With r2SCAN linear response, we obtain for alpha-MnAs (transition: Curie) a linear-response Curie–Weiss temperature ΘCW of 783 K and a spin-wave bandwidth (linear response) of 151 meV. In the lab, MnAs (P63/mmc) shows a Curie-Weiss temperature of 283 K (NiAs type).
With r2SCAN linear response, we obtain for PdRuF6 (space group R-3) a linear-response Curie–Weiss temperature ΘCW of -38 K.
Calculations on spinel MnFe2O4 (space group Fd-3m) (transition: Curie) with PBE+U linear response yield a linear-response Curie–Weiss temperature ΘCW of -758 K, a spin-wave bandwidth (linear response) of 102 meV and a linear-response spin-wave stiffness constant of 331 meV Å². As measured, it has a Curie-Weiss temperature of 580 K (spinel, polycrystal, magnetic susceptibility).